{"formula": "Al/Ni-terminated NiAl(110) with one Ni atom 0.2 Å below the surface replaced by O", "case": "optimized geometry has O off its nominal site", "xc": "BEEF-vdW on rescaled rev-vdW-DF2 geometries", "remark": "the same calculation in rev-vdW-DF2 missed its lab check on pure metals; metastable, as the impurity lies lower away from the site", "substitution energy (O taken from gaseous H2O minus H2, Ni returned to ferromagnetic solid Ni) [eV]": 0.46, "segregation energy (from the like site 4.2 Å deep, negative if this site is favored) [eV]": -1.02}
{"formula": "CHCHC(CHC)CHCH* dissociation to CHCHC(CHC)CHC* + H* at the (0001) surface of cobalt", "xc": "rev-vdW-DF2", "C-H distance in the transition state (breaking bond) [Å]": 1.69, "magnitude of the transition state's imaginary frequency (rigid slab) [cm-1]": 744, "net Bader charge on the adsorbate in the transition state [e]": -1.57, "zero-point correction to the forward barrier [eV]": -0.12}
{"formula": "gas-phase association complex of MoOF4 and cyclo-(CH2SiH2CH2SiH2) preceding formation of MoO(CH2SiH2CH2SiH2F)F3", "case": "singlet; second reactant: a molecular model of a carbosilane ring of two Si; surface modeled: a low-k organosilicate", "xc": "ωB97X-D3(BJ)", "Mo-F distance (bond that the reaction breaks) [Å]": 1.85, "Mo-F Mayer bond order (bond that the reaction breaks)": 0.84, "Si-C distance (bond that the reaction breaks) [Å]": 1.88, "Si-C Mayer bond order (bond that the reaction breaks)": 1.07, "Mo-C distance (bond that the reaction forms) [Å]": 4.11, "Mo-C Mayer bond order (bond that the reaction forms)": 0.00}
{"formula": "Si(111), with one H on each top Si atom", "case": "band of the symmetric C-H stretch of CH3 bonded to Si (3 modes per cell) at the reacting site after the step Si-H* + SiMe3(NMe2) → Si-SiMe3* + HNMe2, 1.2 nm² cell", "xc": "GGA-PBEsol", "remark": "the product may have lower forms", "harmonic wavenumber (intensity-weighted mean) [cm-1]": 2941}
{"formula": "dried amorphous SiO2, with strained, exposed Si and 1.4 free OH per nm²", "case": "MoO2Cl2 adsorbed on a full inhibitor layer of butanethiol (bound by BuSH → C4H9S* + H*; 0.7 per nm²), 1.45 nm² cell", "xc": "HSE06-D3(BJ)//r2SCAN+rVV10", "remark": "not checked against measurements; one patch of a glass that a learned potential made; the slab has a lower form", "molecular adsorption energy (negative if bound) [eV]": -0.81}
{"formula": "GaP", "case": "W incorporated on the Ga sublattice (W_Ga), +1 charge state with 2 unpaired e⁻", "xc": "GGA-PBEsol", "remark": "from a small supercell, whose images affect the defect strongly", "distance from W to P (the 4 nearest P) [Å]": 2.34, "stretching force constant between W and P (the 4 nearest P) [eV/Å²]": 11.5}
{"formula": "amorphous Al2O3 with 7.2 OH/nm²", "case": "reaction [C2H5O]* + Mo(cht)(CO)3 → [C2H5O]Mo(cht)(CO)2* + CO (Mo(cht)(CO)3 = tricarbonyl(cycloheptatriene)molybdenum) at a full inhibitor layer of ethanol (bound by EtOH + OH* → C2H5O* + H2O; 5.4 per nm²), 1.11 nm² supercell, gas pressure 10 Pa", "xc": "transition-state theory on rev-vdW-DF2//r2SCAN+rVV10", "remark": "not checked against measurements; a spectator ligand has slipped on or left its metal; an unconfirmed saddle; one patch of a glass that a learned potential made; the separated products may be too high; the slab has a lower form; with estimated vibrations", "log10 of the net rate per site in s⁻¹, ignoring competing reactions (150 °C)": -27.7, "log10 of the net rate per site in s⁻¹, ignoring competing reactions (250 °C)": -22.8, "log10 of the net rate per site in s⁻¹, ignoring competing reactions (350 °C)": -19.5}
{"formula": "HfO4Zr", "sg": "Pc", "case": "C–vacancy defect pair (C_O–v_O), polar orthorhombic phase, Hf and Zr in alternate (001) planes, charge +1, spin 1/2, on the O site with 2 Hf and 2 Zr at a mean 2.19 Å and the O site with 2 Hf and 2 Zr at a mean 2.19 Å, about C1 symmetry, nucleus: Zr with 6 O at 2.06 to 2.28 Å and 1 C at 2.32 Å, 2.32 Å from the atom with the most spin", "xc": "r2SCAN on HSE06 geometries", "remark": "this charge is never the stable one; the isotropic part lacks core polarization; in a test radical the isotropic part was over 25% off the all-electron value", "axial ⁹¹Zr hyperfine coupling b (A∥ = a + 2b) [MHz]": -7.31}
{"formula": "YCl + O channel of gas-phase YOCl dissociation", "xc": "B2GP-PLYP-D3(BJ)//ωB97X-D3(BJ)", "remark": "not checked against measurements", "bond dissociation energy at 0 K [eV]": 6.58}
{"formula": "gaseous TiCl4(CO)⁺", "case": "doublet, cation of: carbonyltetrachlorotitanium", "xc": "ωB97X-D3(BJ)", "zero-point energy [eV]": 0.368, "lowest harmonic wavenumber [cm-1]": 43, "highest harmonic wavenumber [cm-1]": 2357}
{"formula": "BC* → B* + C* on the Mo(110) surface", "xc": "rev-vdW-DF2", "remark": "this method missed its lab check", "activation barrier from the adsorbed reactant [eV]": 1.26}
{"formula": "SiH3I adsorbed on Si-terminated ZrSi2(021) (axes c < a < b)", "xc": "detailed balance with unit sticking on r2SCAN+rVV10//rev-vdW-DF2", "remark": "the same calculation in rev-vdW-DF2 missed its lab check on binding energies", "log10 of the desorption rate constant in s⁻¹ (200 °C)": 10.8, "log10 of the desorption rate constant in s⁻¹ (300 °C)": 11.7, "log10 of the desorption rate constant in s⁻¹ (400 °C)": 12.3}
{"formula": "gaseous TiCp", "case": "name: (cyclopentadienyl)titanium", "xc": "r2SCAN-D4//ωB97X-D3(BJ)", "remark": "not checked against measurements; a ground state's spin is unsure", "vertical ionization energy [eV]": 5.60, "adiabatic ionization energy [eV]": 5.53}
{"formula": "underdense amorphous InGaZnO4 of density 5.53 g/cm³", "case": "In atom (with a share of the trapped electrons; neighbours O at 2.18, 2.28 and 2.42 Å; nearest metal Ga at 3.05 Å; 3.42 Å from the defect) at interstitial H (charge -1; as a hydroxyl; nearest metals Zn at 2.4 Å, Zn at 2.5 Å, Zn at 2.6 Å, In at 3.3 Å and Ga at 3.4 Å)", "xc": "r²SCAN", "remark": "not checked against measurements; a learned potential made the glass; it may ionize in a larger cell; metals trap two of the electrons, and in HSE06 such forms are almost never as stable as charge +1; includes a lasting rearrangement of the glass; without the cell's charged background, about 0.2 eV higher per unit of positive charge; with the core hole its sign may differ", "initial-state In 1s binding-energy shift (relative to its element's mean in the defect-free film) [eV]": 0.31, "initial-state In 1s binding-energy shift (relative to the same atom without the defect) [eV]": -0.57}
{"formula": "Cl2 adsorbed on TiN(111), with a full layer of NH in the places of the next N", "case": "coverage 1.08 per nm², reacted: split into 2 × Cl (on Ti), 1 Cl-Cl bond opened", "xc": "vdW-DF2", "remark": "not checked against measurements; an idealized termination", "reactive adsorption energy from the gas (negative if exothermic) [eV]": -3.64}
{"formula": "hexagonal La2O3", "sg": "P-3m1", "case": "vacancy of La, charge 0, spin 1/2, about C1 symmetry, nucleus: La with 7 O at 2.28 to 2.81 Å, 4.03 Å from the atom with the most spin", "xc": "HSE", "remark": "a lower, rearranged state exists; the state is in doubt; the isotropic part lacks core polarization", "principal ¹³⁹La hyperfine value (smallest in size) [MHz]": -2.40, "principal ¹³⁹La hyperfine value (middle in size) [MHz]": -3.77, "principal ¹³⁹La hyperfine value (largest in size) [MHz]": -4.33}
{"formula": "CH3CCH2* dissociation to CH2CCH2* + H* at the (111) surface of copper", "xc": "optB88-vdW//rev-vdW-DF2", "remark": "the same calculation in rev-vdW-DF2 missed its lab check", "activation barrier from the adsorbed reactant [eV]": 1.08}
{"formula": "Ge", "sg": "Fd-3m", "case": "constant hydrostatic P = 8 GPa, tension ∥ [100], other σ_ij relaxed, σ and ε referenced to the state under P alone", "xc": "r²SCAN", "volume change (at 1% tensile strain) [%]": 0.3, "volume change (at 2.5% tensile strain) [%]": 0.9, "volume change (at 5% tensile strain) [%]": 1.9, "volume change (at 7.5% tensile strain) [%]": 3.0, "volume change (at 10% tensile strain) [%]": 4.2, "volume change (at 12.5% tensile strain) [%]": 5.4}
{"formula": "SiH3N(C(CH3)(NCH3))(CH3) adsorbed on Si-terminated IrSi(011) (axes b < a < c)", "xc": "detailed balance with unit sticking on r2SCAN+rVV10//rev-vdW-DF2", "remark": "the same calculation in rev-vdW-DF2 missed its lab check on binding energies; some starts fell apart, so it may be short-lived", "log10 of the desorption rate constant in s⁻¹ (200 °C)": -2.0, "log10 of the desorption rate constant in s⁻¹ (300 °C)": 1.6, "log10 of the desorption rate constant in s⁻¹ (400 °C)": 4.1}
{"formula": "free-standing slab model of the (110) surface of polar orthorhombic Pmn2_1 HfO2 containing 5 cation layers", "case": "H2O adsorbed on both surfaces at 4 per 47 Å² each, indexed to lattice parameters 3.4, 5.1 and 3.8 Å", "xc": "r2SCAN+rVV10", "remark": "not checked against measurements; sensitive to the arrangement of H; the k-mesh can miss a band edge", "electron affinity (from the bulk band edge, mean of both faces) [eV]": 1.58}
{"formula": "6-atom Ti nucleus on a Ru(0001) substrate", "case": "most stable of the structures adsorbed flat", "xc": "r2SCAN+rVV10", "remark": "the program warned about an electronic state", "shortest Ti-Ti distance within the cluster [Å]": 3.10, "shortest distance to a surface Ru atom [Å]": 2.19, "net Bader charge on the cluster [e]": 5.55, "net Hirshfeld spin moment on the cluster [μB]": 1.8, "adhesion energy against the free cluster frozen in this shape (positive if bound) [eV]": 25.95}
{"formula": "the aqueous cleavage of the Sn-O bond of Sn(OH)3-OSn(OH)2CH3 (a cluster model of a tin-oxo resist) by HF with H3O⁺", "case": "3 further explicit waters, etchant at 1 mol/L, its parts already together, a path on which the metal first binds the new group", "xc": "PBE0-D3(BJ)/SMD//B3LYP-D4", "remark": "this method missed its lab check; the metal has fewer neighbors than in many solids, so may react far more easily than its film; the metal may hold too few waters; ωB97M-V's barriers on metals are below measured ones; forms with a further bridge, which can be much lower, were left out", "Gibbs energy barrier at 25 °C (largest rise from the reactants or any minimum reached first) [kJ/mol]": 41.8, "log10 of the Eyring rate per bond in s⁻¹ (25 °C, 1 mol/L of preassociated etchant)": 5.5}
{"formula": "one extra H2O molecule (intact or dissociated into two OH groups) in amorphous In-Ga-Zn-O (In:Ga:Zn = 1:3:6)", "case": "at a site beside a void where it rests at charge 0 as two hydroxyls, with O bonded to Ga at 1.94 Å, Zn at 1.97 Å, Zn at 2.25 Å, and O bonded to Zn at 1.95 Å, Zn at 1.97 Å, Fermi level at the conduction band minimum, against water vapour", "xc": "HSE", "remark": "a learned potential made the glass; not checked against measurements, and a related check on crystals missed; without dispersion; one site in one model", "formation energy (charge 0) [eV]": -0.60}
{"formula": "(2×2)-O_fcc/Ir(111) at θ_O = 0.25", "case": "Al atom (bonded to 3 Cl, and to O of the surface) of intact adsorbed AlCl3, surface concentration Γ = 0.98 nm⁻²", "xc": "RPBE ΔSCF on r2SCAN+rVV10 geometries", "remark": "not checked against measurements", "core-level Al 2p3/2 binding-energy shift (relative to Al bonded to 3 Cl in gaseous AlCl3, after adding the adsorbate-free surface's work function) [eV]": -2.85}